According to SevenNet-l3i5 (machine-learned potential), La₃In₃Sc₂O₁₂ (R3) has a heat of formation of -2.7 eV atom⁻¹. According to GGA-PBEsol, the (001) surface of Hf2CoNi6 (C2/m) (5.9 Å film) has a workfunction of 5.0 eV. According to PET-MAD-S 1.6 (machine-learned potential), HfPd₂P₂ (P3̄m1) has a heat of formation of -0.8 eV atom⁻¹. At the LDA level, SnWMoSe6 (Cm) shows an average DOS within approximately ±0.4 eV of the Fermi level of 0.296 states/eV per atom. According to r2SCAN+rVV10, Mn₂IrRhCo₂Al₂ (P4̄m2) has an average DOS within approximately ±0.4 eV of the Fermi level of 0.601 states/eV per atom, an electron spin polarization in an energy window around EF of 33.44 % and a maximum site-projected spin moment of 3.268 μB. At the LDA level, a RbAuSeS₂(110) slab (C2/c) (thickness t = 10.9 Å) (remark: doubtful: it includes the strain energy of another functional's geometry) shows a surface energy σ of 0.3 J m⁻². According to GGA-PBEsol, Rh substituting for Fe in L12 FePd3 (Pm-3m) (1 in 8) has an average DOS within approximately ±0.4 eV of the Fermi level of 1.055 states/eV per atom, an electron spin polarization in an energy window around EF of -43.83 % and a maximum site-projected spin moment of 3.345 μB. At the HSE level, Ge replacing Pb (14-fold site) in Li₈Pb₃ (C2/m) (substitution level 1/9) shows an average DOS within approximately ±0.4 eV of the Fermi level of 0.191 states/eV per atom. According to r²SCAN, Ni replacing Mo in Mo₂GaC MAX phase (substitution level 1/16) has a unit-cell parameter a of 3.049 Å, a lattice constant c of 13.04 Å, a mean dopant-site bond length (CN = 3) of 2.023 Å and an atomic volume change ΔΩ/Ω0 of -1.099 %. At the MACE-MPA-0 (machine-learned potential) level, Zn replacing In (site 1 of 3) in YSc₂In₃N₆ (Pmm2) (substitution level 1/6) shows a substitution energy E_sub of 0.3 eV. According to optB86b-vdW, RhPd4Pt4 (Cm) has an average DOS within approximately ±0.4 eV of the Fermi level of 1.673 states/eV per atom. According to WC, Mn₂Ga₂Si (P3̄m1) has an average DOS within approximately ±0.2 eV of the Fermi level of 0.600 states/eV per atom, an electron spin polarization in an energy window around EF of 12.93 % and a maximum site-projected spin moment of 2.002 μB. According to SG4, a NbNiSi(001) slab (Pnma) (thickness t = 3.5 Å) has a workfunction of 4.0 eV. According to HISS, an Y₅InTe₄(001) slab (I4/m) (thickness t = 9.1 Å) has a workfunction of 3.1 eV. According to GGA-PBEsol, FeCo₄Pd₅ (Pmmm) has a magnetic moment of 1.2 μ_B/atom. At the PET-OMAD-S (machine-learned potential) level, a neutral Nb antisite on the Zr site in ZrNbGa (P4/nmm) (24-atom supercell, elemental reference states) shows a defect formation energy of 0.7 eV. According to HSE, the neutral O vacancy (site 2 of 3) in Sr₂HfSnO₆ (P2₁/c) (40-atom supercell, elemental reference states) (remark: doubtful: it includes the strain energy of another functional's geometry) has a defect formation energy of 4.9 eV. At the r²SCAN level, the (10-10) surface of Mg4NiAu2 (R-3m) (6.4 Å film) shows an average nearest-neighbor distance ⟨dNN⟩ of 2.635 Å, a vertical distance between the film's topmost and bottommost nuclei of 5.323 Å and a shortest interatomic distance d_min of 2.480 Å. According to r2SCAN+rVV10, Ni substituting for Co in PtCoO2 (R-3m) (25% Ni) has an electron spin polarization in an energy window around EF of 48.06 %, a total spin magnetic moment of the cell of 1.425 μB and a maximum site-projected spin moment of 1.321 μB. At the WC level, Ca₃PClBr₂ (P4/mmm) shows a volume of 27 Å³/atom. According to HSE, Sc₃GeS₂ (P3̄m1) has an average DOS within approximately ±0.4 eV of the Fermi level of 0.297 states/eV per atom, a GH of 59.83 GPa, an aggregate Young's modulus Y (VRH) of 146.9 GPa, a stiffness matrix element C11 of 162.8 GPa, a stiffness matrix element C12 of 48.13 GPa and a stiffness matrix element C13 of 58.27 GPa. At the HISS level, a (11-20) film of Pt2ZnGe2 (about 9 Å thick (on the ordered crystal's own axes), with Pd for the outermost Pt) shows a calculated band gap Eg of 0.0 eV. At the HSE level, the neutral Ca vacancy (site 3 of 6) in SrCa₃Zn (Cm) (cell size N_atoms = 30) shows an average DOS within approximately ±0.4 eV of the Fermi level of 0.875 states/eV per atom. At the r2SCAN+D3(BJ) level, an In₅P₃Sb₂(100) slab (C2) (thickness t = 19.4 Å) (remark: doubtful: it includes the strain energy of another functional's geometry) shows a surface energy σ of 0.9 J m⁻². At the HSEsol level, the neutral C vacancy (site 4 of 4) in Ti₅NbAl₂C₄ (P3m1) (cell size N_atoms = 48) shows an average DOS within approximately ±0.4 eV of the Fermi level of 0.272 states/eV per atom. At the PET-OMAD-S (machine-learned potential) level, a Pt₅In(010) slab (Cmmm) (thickness t = 11.9 Å) shows a surface energy σ of 2.0 J m⁻². At the r²SCAN level, a Ga₂BiSbO₈(100) slab (Cmmm) (thickness t = 9.7 Å) shows a workfunction of 7.3 eV. At the HSE level, a CaAu₄Cd₂(100) slab (I4/mmm) (thickness t = 7.1 Å) (remark: doubtful: it includes the strain energy of another functional's geometry) shows a surface energy σ of 0.9 J m⁻². At the v2-sregTM level, a Mg₃PtAl₃Ge₂(101̄0) slab (P6̄2m) (thickness t = 5.8 Å) shows an average DOS within approximately ±0.2 eV of the Fermi level of 0.364 states/eV per atom. According to r2SCAN+SOC, a Pt₂PdSi₄(101̄1) slab (R3̄m) (thickness t = 9.9 Å) has an average DOS within approximately ±0.2 eV of the Fermi level of 0.404 states/eV per atom. At the HSE level, HfFeRhIn (F4̄3m) shows an average DOS within approximately ±0.4 eV of the Fermi level of 0.098 states/eV per atom. According to GGA-PBEsol, a Tl₅Br₄I(100) slab (C2/m) (thickness t = 6.8 Å) has a CBM depth below vacuum of 3.3 eV.